Computed values

compound & case & method & remark & result \\
\hline
•Si(Si)_3 with added OH near the interface between Si$_2$N$_2$O and Si(001) & 1.0 Å into the Si from interface 2 & DFT-r2SCAN & one site in one model; its depth differs with its charge; this method missed its lab check & O-H bond length (charge state 0) 0.979 Å; harmonic O-H stretch wavenumber (charge state 0) 3413 cm-1; anharmonic O-H stretch wavenumber (charge state 0) 3121 cm-1; harmonic O-D stretch wavenumber (charge state 0) 2484 cm-1; anharmonic O-D stretch wavenumber (charge state 0) 2331 cm-1 \\
O vacancy with added H and OH near the interface of nitrided SiO2 on the polar faces of 4H-SiC & 0.9 Å into the amorphous SiO2 from interface 1, the Si face, (0001), of 4H-SiC against nitrided SiO2 & DFT-r2SCAN & one site in one model; this method missed its lab check & O-H bond length (charge state 0) 0.962 Å; harmonic O-H stretch wavenumber (charge state 0) 3797 cm-1; anharmonic O-H stretch wavenumber (charge state 0) 3622 cm-1; harmonic O-D stretch wavenumber (charge state 0) 2765 cm-1; anharmonic O-D stretch wavenumber (charge state 0) 2671 cm-1 \\
C on O's site with added H near the interface of amorphous Al2O3 on β-Ga2O3(-201) & 0.8 Å into the β-Ga2O3 from interface 1 & DFT-r2SCAN & one site in one model; the passivant doesn't stay bonded at the defect; the defect moves or rebonds away from this site; this method missed its lab check & O-H bond length (charge state +7) 0.970 Å; harmonic O-H stretch wavenumber (charge state +7) 3660 cm-1; anharmonic O-H stretch wavenumber (charge state +7) 3467 cm-1; harmonic O-D stretch wavenumber (charge state +7) 2665 cm-1; anharmonic O-D stretch wavenumber (charge state +7) 2562 cm-1 \\
C_O + H near the interface of amorphous HfO$_2$ on amorphous In$_3$GaZn$_2$O$_8$ & 0.5 Å into the amorphous In3GaZn2O8 from interface 1 & DFT-r2SCAN & one site in one model; the passivant doesn't stay bonded at the defect; the defect moves or rebonds away from this site; this method missed its lab check & O-H bond length (charge state +7) 0.984 Å; harmonic O-H stretch wavenumber (charge state +7) 3387 cm-1; anharmonic O-H stretch wavenumber (charge state +7) 3121 cm-1; harmonic O-D stretch wavenumber (charge state +7) 2466 cm-1; anharmonic O-D stretch wavenumber (charge state +7) 2326 cm-1 \\